DFT results

[r2SCAN] In2AlGaAs3Sb (Pmm2, orthorhombic): formation energy referenced to the Pmm2 phases of In2Ga2As3Sb and In2Al2As3Sb = -9.356 meV per atom